{"formula": "anatase polymorph of TiO2 with 1 Al and 1 Ta incorporated substitutionally at Ti sites for every 16 formula units", "case": "most stable configuration found, fully relaxed cell, orthorhombic Pmm2, parent anatase axes with a ≤ b", "xc": "LDA", "remark": "the same calculation in r2SCAN+rVV10 missed its lab check", "soft-mode frequency (E ∥ a) [1/cm]": 251, "soft-mode frequency (E ∥ b) [1/cm]": 212, "soft-mode frequency along the c axis [1/cm]": 325, "relative weight of the soft mode in the phonon part of the permittivity (E ∥ a)": 0.58, "ratio of the soft-mode dielectric strength to the ionic permittivity along b": 0.18, "soft-mode fraction of the ionic dielectric constant along c": 0.11}
{"formula": "rutile cell of 16 TiO2 formula units with substitution of 1 Al for Ti and 1 F for O", "case": "lowest-energy arrangement identified, zero stress, space group Cm (No. 8), axes of the ideal rutile cell with a ≤ b", "xc": "GGA-PBEsol", "remark": "the same calculation in r2SCAN+rVV10 missed its lab check; the cell is polar, so this may be a frozen ferroelectric's response; undoped rutile TiO2 comes out much too soft", "soft-mode frequency (E ∥ a) [1/cm]": 63, "soft-mode frequency (E ∥ b) [1/cm]": 63, "soft-mode frequency along the c axis [1/cm]": 57, "relative weight of the soft mode in the phonon part of the permittivity (E ∥ a)": 0.31, "ratio of the soft-mode dielectric strength to the ionic permittivity along b": 0.31, "soft-mode fraction of the ionic dielectric constant along c": 0.70}
{"formula": "Ruddlesden-Popper Sr2TiO4 with 1 Ba for Sr in 4 formula units", "case": "stress-free, space group P4mm, the ideal Ruddlesden-Popper cell's axes a ≤ b", "xc": "GGA-PBEsol", "remark": "the same calculation in r2SCAN+rVV10 missed its lab check; the cell is polar, so this may be a frozen ferroelectric's response", "soft-mode frequency (E ∥ a) [1/cm]": 99, "soft-mode frequency (E ∥ b) [1/cm]": 99, "soft-mode frequency along the c axis [1/cm]": 207, "relative weight of the soft mode in the phonon part of the permittivity (E ∥ a)": 0.27, "ratio of the soft-mode dielectric strength to the ionic permittivity along b": 0.27, "soft-mode fraction of the ionic dielectric constant along c": 0.33}
{"formula": "perovskite phase of NaTaO3", "case": "-1% biaxial strain in the (001) film plane, Pnma symmetry, axes of the pseudocubic cell with a ≤ b", "xc": "r²SCAN+rVV10", "remark": "this method missed its lab check; r2SCAN+rVV10 missed a lab check of how strain shifts anatase's soft mode; the soft mode is very sensitive to the pseudopotentials", "soft-mode frequency (E ∥ a) [1/cm]": 90, "soft-mode frequency (E ∥ b) [1/cm]": 90, "soft-mode frequency along the c axis [1/cm]": 68, "relative weight of the soft mode in the phonon part of the permittivity (E ∥ a)": 0.19, "ratio of the soft-mode dielectric strength to the ionic permittivity along b": 0.19, "soft-mode fraction of the ionic dielectric constant along c": 0.24}
{"formula": "perovskite SrTiO3 with 1 Sr replaced by Na and 1 O by F in a supercell of 4 formula units", "case": "lowest-energy configuration found, zero stress, space group Cm, pseudocubic axes with a ≤ b ≤ c", "xc": "r²SCAN+rVV10", "remark": "this method missed its lab check; the cell is polar, so this may be a frozen ferroelectric's response; omits the quantum motion that keeps real SrTiO3 non-polar", "soft-mode frequency (E ∥ a) [1/cm]": 145, "soft-mode frequency (E ∥ b) [1/cm]": 72, "soft-mode frequency along the c axis [1/cm]": 187, "relative weight of the soft mode in the phonon part of the permittivity (E ∥ a)": 0.26, "ratio of the soft-mode dielectric strength to the ionic permittivity along b": 0.47, "soft-mode fraction of the ionic dielectric constant along c": 0.20}
{"formula": "perovskite CaTiO3 with 2 Sc for Ti and 1 O vacancy in 8 formula units", "case": "lowest arrangement found, stress-free, space group P1, pseudocubic axes a ≤ b ≤ c", "xc": "GGA-PBEsol", "remark": "the same calculation in r2SCAN+rVV10 missed its lab check; the cell is polar, so this may be a frozen ferroelectric's response", "soft-mode frequency (E ∥ a) [1/cm]": 86, "soft-mode frequency (E ∥ b) [1/cm]": 128, "soft-mode frequency along the c axis [1/cm]": 114, "relative weight of the soft mode in the phonon part of the permittivity (E ∥ a)": 0.14, "ratio of the soft-mode dielectric strength to the ionic permittivity along b": 0.14, "soft-mode fraction of the ionic dielectric constant along c": 0.10}
{"formula": "TiO2 in the rutile structure", "case": "(100) film strained 25% of the way to the lattice of RuO2, space group Pnnm, the ideal rutile cell's axes", "xc": "LDA", "remark": "the same calculation in r2SCAN+rVV10 missed its lab check; functionals disagree on whether it's polar; r2SCAN+rVV10 missed a lab check of how strain shifts anatase's soft mode; undoped rutile TiO2 comes out much too soft", "soft-mode frequency (E ∥ a) [1/cm]": 115, "soft-mode frequency (E ∥ b) [1/cm]": 119, "soft-mode frequency along the c axis [1/cm]": 86, "relative weight of the soft mode in the phonon part of the permittivity (E ∥ a)": 0.98, "ratio of the soft-mode dielectric strength to the ionic permittivity along b": 0.98, "soft-mode fraction of the ionic dielectric constant along c": 1}
{"formula": "8-formula-unit anatase TiO2 cell containing 1 Sc_Ti and 1 F_O", "case": "lowest arrangement found, stress-free, space group Cmm2, the ideal anatase cell's axes a ≤ b", "xc": "r²SCAN+rVV10", "remark": "this method missed its lab check", "soft-mode frequency (E ∥ a) [1/cm]": 71, "soft-mode frequency (E ∥ b) [1/cm]": 128, "soft-mode frequency along the c axis [1/cm]": 354, "relative weight of the soft mode in the phonon part of the permittivity (E ∥ a)": 0.11, "ratio of the soft-mode dielectric strength to the ionic permittivity along b": 0.11, "soft-mode fraction of the ionic dielectric constant along c": 0.57}
{"formula": "Si-substituted rutile TiO2 (1 Si_Ti per 8-f.u. cell)", "case": "(110)-oriented film, pseudomorphic on SnO2, P1 symmetry, axes of the ideal rutile cell with a ≤ b", "xc": "LDA", "remark": "the same calculation in r2SCAN+rVV10 missed its lab check; for one orientation of the dopants; the cell is polar, so this may be a frozen ferroelectric's response; r2SCAN+rVV10 missed a lab check of how strain shifts anatase's soft mode; undoped rutile TiO2 comes out much too soft", "soft-mode frequency (E ∥ a) [1/cm]": 84, "soft-mode frequency (E ∥ b) [1/cm]": 95, "soft-mode frequency along the c axis [1/cm]": 84, "relative weight of the soft mode in the phonon part of the permittivity (E ∥ a)": 0.13, "ratio of the soft-mode dielectric strength to the ionic permittivity along b": 0.15, "soft-mode fraction of the ionic dielectric constant along c": 0.19}
{"formula": "a (110) superlattice of perovskite SrTiO3 and SrHfO3", "case": "1 and 1 cation planes in turn, stress-free, space group P21, pseudocubic axes a ≤ b", "xc": "GGA-PBEsol", "remark": "the same calculation in r2SCAN+rVV10 missed its lab check; the cell is polar, so this may be a frozen ferroelectric's response; omits the quantum motion that keeps real SrTiO3 non-polar", "soft-mode frequency (E ∥ a) [1/cm]": 88, "soft-mode frequency (E ∥ b) [1/cm]": 88, "soft-mode frequency along the c axis [1/cm]": 130, "relative weight of the soft mode in the phonon part of the permittivity (E ∥ a)": 0.12, "ratio of the soft-mode dielectric strength to the ionic permittivity along b": 0.12, "soft-mode fraction of the ionic dielectric constant along c": 0.21}
{"formula": "B1 MgO with 2 substitutional Be on the Mg sublattice per 16-formula-unit supercell", "case": "one special quasirandom structure, (001) film biaxially strained by +1%, space group P1, pseudocubic a ≤ b", "xc": "LDA", "remark": "the same calculation in r2SCAN+rVV10 missed its lab check; r2SCAN+rVV10 missed a lab check of how strain shifts anatase's soft mode", "soft-mode frequency (E ∥ a) [1/cm]": 447, "soft-mode frequency (E ∥ b) [1/cm]": 392, "soft-mode frequency along the c axis [1/cm]": 450, "relative weight of the soft mode in the phonon part of the permittivity (E ∥ a)": 0.06, "ratio of the soft-mode dielectric strength to the ionic permittivity along b": 0.31, "soft-mode fraction of the ionic dielectric constant along c": 0.11}
{"formula": "Ge-substituted rutile TiO2 (1 Ge_Ti per 8-f.u. cell)", "case": "C2/m film in (001) orientation, epitaxial strain η = -2%, ideal rutile axes labeled so that a ≤ b", "xc": "GGA-PBEsol", "remark": "the same calculation in r2SCAN+rVV10 missed its lab check; r2SCAN+rVV10 missed a lab check of how strain shifts anatase's soft mode; undoped rutile TiO2 comes out much too soft", "soft-mode frequency (E ∥ a) [1/cm]": 80, "soft-mode frequency (E ∥ b) [1/cm]": 80, "soft-mode frequency along the c axis [1/cm]": 102, "relative weight of the soft mode in the phonon part of the permittivity (E ∥ a)": 0.19, "ratio of the soft-mode dielectric strength to the ionic permittivity along b": 0.19, "soft-mode fraction of the ionic dielectric constant along c": 0.39}